DFT results

| Formula | Symmetry | Case | Functional | Remark | Result |
|---|---|---|---|---|---|
| monoclinic gallium sesquioxide | - | defect pair of a nitrogen dopant on an oxygen site and a nitrogen dopant on an oxygen site, charge -1, spin 1/2, on the O site with 3 Ga at a mean 1.87 Å and the O site with 3 Ga at a mean 1.87 Å, about C2h symmetry | DD-PBE0 on HSE06 geometries | this charge is never the stable one | net spin magnetization summed over all Ga sites -0.01 electrons; net spin magnetization summed over all N sites 0.97 electrons; net spin magnetization summed over all O sites 0.04 electrons |
| clean (001) surface of germanium with 2×1 periodicity | - | reaction As2(g) → As2* (adsorption of a growth species), 2.56 nm² cell | RPBE//r²SCAN+rVV10 | not checked against measurements | energy of the adsorbed system relative to the separated surface and adsorbate -1.79 eV |
| α-cristobalite SiO2(101) with 4.9 ≡Si-OH per nm² (one OH per surface Si bearing it) | - | etch step (*O)3Si(OH) + H2O(g) → (*O)2Si(OH)2 + *OH (H2O breaking the Si-O back bond), 1.63 nm² cell | transition-state theory on ωB97M-V//r²SCAN+rVV10 | r2SCAN+rVV10 missed its lab check on barriers | log10 of the gas-surface reaction rate per open site in s⁻¹ at 1 Torr and 25 °C, gas phase as the initial state -16.6; log10 of the gas-surface reaction rate per open site in s⁻¹ at 1 Torr and 250 °C, gas phase as the initial state -8.9; log10 of the gas-surface reaction rate per open site in s⁻¹ at 1 Torr and 600 °C, gas phase as the initial state -4.6; log10 k_ads→TS (s⁻¹) at 25 °C, adsorbed state as reactant -15.7; log10 k_ads→TS (s⁻¹) at 250 °C, adsorbed state as reactant -3.8; log10 k_ads→TS (s⁻¹) at 600 °C, adsorbed state as reactant 2.6 |
| dissociation of IrOF3⁻ into IrF3⁻ and O in the gas phase | - | - | ωB97M-V//ωB97X-D3(BJ) | not checked against measurements; unsure, as CCSD(T) disagrees; a ground state's spin is unsure | D(0 K) 4.96 eV |
| solid-state HgBr2 | - | molecular crystal, space group Cmc21, 2 formula units per primitive cell | rev-vdW-DF2 | - | mean Hg-Br bond length 2.539 Å; closest intermolecular Br···Br contact 3.66 Å; shortest non-bonded Hg...Br distance between molecules 3.16 Å |
| m-hafnium(IV) oxide | - | scandium dopant on a hafnium site, charge -1, atom: O with 2 Hf at 2.02 to 2.10 Å and 1 Sc at 2.06 Å, 2.1 Å from the defect | r²SCAN | - | net Bader charge on O in the ground state -1.29 e; Bader charge difference Δq of O (defective minus pristine crystal) 0.00 e |
| α-aluminum(III) oxide | R-3c | defect pair of a magnesium dopant on an aluminum site and the hydrogen interstitial, charge +1, spin 1/2, about C1 symmetry, nucleus: O with 4 Al at 1.87 to 2.03 Å, 2.46 Å from the atom with the most spin | DD-PBE0 on HSE06 geometries | this charge is never the stable one | ¹⁷O A_iso -20.7 MHz; ¹⁷O anisotropic hfi parameter (A∥ − a)/2 -19.4 MHz; ¹⁷O CQ -1.01 MHz; site spin magnetisation (Voronoi-cell integration) 0.107 electrons |
| dissociative attachment process e + RhH(PF3)2 → H + Rh(PF3)2⁻ in the gas phase | - | - | B2GP-PLYP-D3(BJ)//ωB97X-D3(BJ) | not checked against measurements | thermochemical threshold at 0 K -0.12 eV |
| the gas-phase dissociation Mg(OAc) → Mg + OAc | - | - | B2GP-PLYP-D3(BJ)//ωB97X-D3(BJ) | not checked against measurements | bond dissociation energy at 0 K 3.64 eV |
| pristine bixbyite-type Y2O3(111) | - | O atom (in ClMoO2; bonded to Mo) of reacted MoO2Cl2 (split into ClMoO2 (on O and Y) and Cl (on Y)), coverage 0.52 per nm² | r²SCAN ΔSCF on r²SCAN+rVV10 geometries | not checked against measurements; other products may be lower | O 1s core-level shift with respect to Mo-bound O in gaseous MoO2Cl2 -2.88 eV; initial-state O 1s chemical shift referenced to Mo-bonded O in the free MoO2Cl2 molecule -1.49 eV; final-state contribution to the O 1s core-level shift relative to O bonded to Mo in gas-phase MoO2Cl2 -1.39 eV |
| Sc-doped m-Hf0.5Zr0.5O2 (P21/c), 6.25 cat% Sc, with 1.56% compensating O vacancies | - | clamped to the polar phase's (001) plane at 0% biaxial strain, in its own lowest orientation, one quasi-random Hf15Zr15Sc2O63 cell | r²SCAN | not checked against measurements | εr^S (static, mean) 18.6; static permittivity normal to the film at fixed strain, with its long axis along the film's normal and its twofold axis in the film's plane 15.9; direction-averaged optical permittivity 4.68; smallest principal value of εr^S (static) 15.6; middle principal static relative permittivity at fixed strain 20.1; largest principal low-frequency dielectric constant, clamped (fixed strain) 20.2 |
| gaseous InMe(NiPr2) | - | name: (diisopropylamido)(methyl)indium | ωB97X-D3(BJ) | - | ZPE 6.271 eV |
| amorphous 1:1:4 indium-gallium-zinc oxide | - | O atom (bonded to 3 Zn; 3.13 Å from the defect) at an O vacancy holding one H (charge -1; as H on metal; the missing O was bonded to 1 In, 1 Ga and 2 Zn; nearest metals Zn at 1.6 Å, In at 1.6 Å, Zn at 2.1 Å, Zn at 2.4 Å and Ga at 2.9 Å) | r²SCAN | such values missed their lab check; a learned potential made the glass; it may ionize in a larger cell; metals trap two of the electrons, and in HSE06 such forms are almost never as stable as charge +1 | nuclear quadrupole coupling constant C_Q of ¹⁷O 3.25 MHz; electric field gradient asymmetry parameter 0.69 |
| amorphous indium zinc oxide with an atomic In:Zn ratio of 1:3 | - | O atom (neighbours Zn at 1.96 Å (which has 4 O), In at 2.18 Å (6 O), In at 2.26 Å (6 O), In at 2.38 Å (6 O); 3.27 Å from the defect) at an O vacancy (charge 0; the missing O was bonded to 1 In and 3 Zn; nearest metals Zn at 1.8 Å, Zn at 1.8 Å, Zn at 1.8 Å, In at 2.2 Å and Zn at 3.1 Å) | r²SCAN | such values missed their lab check; a learned potential made the glass; includes a lasting rearrangement of the glass | nuclear quadrupole coupling constant C_Q of ¹⁷O 2.13 MHz; electric field gradient asymmetry parameter 0.22 |
| aqueous conversion of [Pb(C2H4O7P2)(H2O)]²⁻ (seesaw, singlet, ligand bound by 3 phosphoryl O, protonated at alcohol O) to [Pb(C2H4O7P2)(H2O)3]²⁻ (square pyramidal, singlet, ligand bound by 2 phosphoryl O, protonated at alcohol O) | - | balanced by liquid water; ligand, in any protonation state: 1-hydroxyethane-1,1-diphosphonate | ωB97M-V/SMD//B3LYP-D4 with 12 explicit outer waters and a learned potential's vibrations | not checked against measurements; unsure by about 10 kJ/mol | change in standard Gibbs free energy at 25 °C 4.0 kJ mol⁻¹ |
| amorphous In-Ga-Zn oxide (In:Ga:Zn = 1:2:1) | - | 12 O atoms (those within 4 Å of the defect) at interstitial H (charge -1; as H on metal; nearest metals Ga at 1.7 Å, In at 2.1 Å, In at 2.4 Å, Zn at 2.8 Å and In at 3.0 Å) | r²SCAN | not checked against measurements; a learned potential made the glass; usually not the lowest form at this charge; includes a lasting rearrangement of the glass; without the cell's charged background, about 0.2 eV higher per unit of positive charge | mean O 1s ΔBE (initial state, same atoms, defective minus defect-free) -0.16 eV |
| elementary step CH2CN* → CH2* + CN* on CoAl(110) with mixed Al/Co termination | - | - | harmonic transition-state theory on RPBE//rev-vdW-DF2 | - | log10 k_fwd (s⁻¹) at 200 °C 2.3; log10 k_fwd (s⁻¹) at 300 °C 4.2; log10 k_fwd (s⁻¹) at 400 °C 5.5; log10 of the site-normalized backward rate constant in s⁻¹ at unit coverages, 300 °C 3.4 |
| low-density amorphous structure of InGaZnO4 at 5.53 grams per cubic centimetre | - | O atom (of those within 4 Å) whose 1s level changes most at an O vacancy (charge 0) | LAK with a full core hole on r²SCAN geometries | such values missed their lab check; a learned potential made the glass; some sites may ionize in a larger cell; some sites include a lasting rearrangement of the glass | ⟨E_onset⟩ of the O K edge (mean of 16 sites, σ_abs = 0.25 Mb, broadening 1 eV, aligned to exp. ZnO peak) 531.80 eV; O K-edge onset (σ = 0.25 Mb, 1 eV broadening, calibrated to expt. ZnO peak, min. of 16 sites) 531.03 eV; maximum O K-edge absorption onset over 16 sites (cross-section threshold 0.25 Mb, 1 eV broadening, calibrated to the measured ZnO peak) 532.36 eV; SD (1σ) of the O K-edge XANES onset energy over 16 sites 0.44 eV; photon energy at which the O K-edge cross-section first reaches 0.25 Mb, averaged over the 3 sites bonded to 2 Ga and 1 Zn (1 eV broadening, calibrated to the measured ZnO peak) 532.22 eV; mean O K-edge absorption onset over the 5 sites bonded to 1 In, 1 Ga and 1 Zn (cross-section threshold 0.25 Mb, 1 eV broadening, calibrated to the measured ZnO peak) 531.66 eV |
| amorphous indium gallium oxide with an atomic In:Ga ratio of 2:1 | - | O atom (bonded to 2 In and 1 Ga at 1.83 to 2.13 Å), defect-free, quenched sample 1 | r²SCAN with semicore states | such values missed their lab check; a learned potential made the glass | nuclear quadrupole coupling constant C_Q of ¹⁷O 5.18 MHz |
| β-Si3N4(0001) with surface densities of 6.0 nm⁻² for OH and 6.0 nm⁻² for NH | - | ordered monolayer of the aminosilane C8H21NSi (O-H* + R-SiMe2(NMe2) → O-SiMe2R* + HNMe2, R = butyl), 2 molecules per nm², 1 per cell | r²SCAN+rVV10 on rev-vdW-DF2 geometries | not checked against measurements | reaction energy per molecule relative to the uncoated surface and gas-phase molecules (negative = favorable) -1.13 eV |
| gaseous SiMe3(tBu) | - | name: (tert-butyl)trimethylsilane | ωB97M-V//ωB97X-D3(BJ) | not checked against measurements | first vertical ionization energy 9.27 eV; adiabatic ionization potential 8.25 eV |
| gas-phase dissociation Zr(NH2)(NMe2) → Zr(NH2) + NMe2 | - | - | PBE0-D3(BJ)//ωB97X-D3(BJ) | not checked against measurements; a ground state's spin is unsure | bond dissociation energy at 0 K 3.83 eV |
| interstitial-type H defect near the boundary of non-crystalline Al2O3 on non-crystalline InGa3Zn2O8 | - | 0.9 Å into the amorphous InGa3Zn2O8 from interface 1, bonded to 1 O at charge +1, bonded to 1 Ga + 1 Zn at charge -1, Fermi level at the VBM of amorphous InGa3Zn2O8, against H2 molecules | r²SCAN | one site in one model; not checked against measurements | defect formation energy in charge state +1 -2.26 eV |
| ScNi | Pm-3m | r2SCAN structure | r²SCAN | - | G/A (ballistic) across (001) 0.925 ×10¹⁵ S/m²; G/A (ballistic) across (110) 1.05 ×10¹⁵ S/m²; G/A (ballistic) across (111) 1.11 ×10¹⁵ S/m² |
| elemental silicon | - | defect pair of substitutional zinc and the copper interstitial, charge 0, spin 1/2, about Cs symmetry, nucleus: Zn with 4 Si at 2.27 to 2.55 Å and 1 Cu at 2.32 Å, part of the defect, 2.55 Å from the atom with the most spin | r²SCAN on HSE06 geometries | the isotropic part lacks core polarization | a_iso(⁶⁷Zn) -3.47 MHz; ⁶⁷Zn anisotropic hyperfine constant b (A∥ = a + 2b) 6.28 MHz |
| Sr3Rh8B6 | Fmmm | r2SCAN structure, axes a < b < c | r²SCAN + spin-orbit coupling + Boltzmann transport with a constant mean free path | the same calculation in r2SCAN missed its lab check | apparent carrier density 1/(e·abs(⟨RH⟩)) at 295 K 1.46 ×10²² cm⁻³; μ_Hall/ℓ (T = 295 K, MFP ℓ in nm) 1.92 cm2/V·s |
| gaseous LaCl2(C2H4) | - | name: dichloro(ethylene)lanthanum | ωB97M-V//ωB97X-D3(BJ) | not checked against measurements | adiabatic ionization potential 6.10 eV |
| calcium and hafnium co-doped GaN, hexagonal BN-like polymorph with planarity enforced, 8.33% and 8.33% of cation sites respectively | - | stress-free, one quasi-random Ga40Ca4Hf4N48 cell | r²SCAN+rVV10 | - | Q_Bader(Ga), mean 1.68 e; Q_Bader(Ca), mean 1.42 e; Q_Bader(Hf), mean 2.38 e; Q_Bader(N), mean -1.71 e |
| otherwise hydrogen-covered germanium (001)-(2×1) surface | - | reaction H* + Cl* → HCl(g) (recombinative desorption) at the two atoms of one dimer (Ge-H and Sn-Cl), 2.56 nm² cell | transition-state theory on HSE06-D3(BJ)//r²SCAN+rVV10 with a ωB97M-V cluster correction | r2SCAN+rVV10 missed its lab check on barriers; the products lie above the transition state | common logarithm of the reaction rate constant over the barrier (s⁻¹) at T = 300 °C -3.7; common logarithm of the reaction rate constant over the barrier (s⁻¹) at T = 400 °C -1.2; common logarithm of the reaction rate constant over the barrier (s⁻¹) at T = 500 °C 0.6 |
| iridium | Fm-3m | slip by 1/2[1-10] on (110) | PBEsol on r²SCAN geometries | not checked against measurements | unstable stacking fault energy γ_usf with relaxation only normal to the slip plane 1509 mJ/m² |
| first intermediate in the aqueous cleavage of the Si-Si bond of SiHF2-SiH3 (a cluster model of silicon) by HF2⁻ | - | 3 further explicit waters, etchant at 1 mol/L, associative path; at this point: adduct | ωB97M-V/SMD//B3LYP-D4 | - | bond order (Wiberg) of the Si–Si linkage to the departing fragment 0.92; IAO partial charge of the central Si 1.34 e; IAO atomic charge on the departing Si atom 0.28 e |
| the aqueous cleavage of the Si-C bond of Si(OH)3-CH2Cl (a cluster model of a low-k film, as made or after a plasma) by F⁻ | - | 3 further explicit waters, etchant at 1 mol/L, associative path | ωB97M-V/C-PCM//B3LYP-D4 | this method missed its lab check | Gibbs energy change ΔG for forming the prereaction complex from the separated reactants at 25 °C 0.5 kJ mol⁻¹; relative Gibbs energy of TS1 (Si-F formation, 25 °C, separated reactants taken as zero) 39.1 kJ mol⁻¹; Gibbs free energy change for forming the intermediate adduct from the separated reactants at 25 °C 24.6 kJ mol⁻¹; ΔG of TS2 vs. separated reactants (Si–C cleavage + H transfer, 25 °C) 112.8 kJ mol⁻¹; ΔGPC relative to isolated reactants (T = 25 °C) -75.6 kJ mol⁻¹ |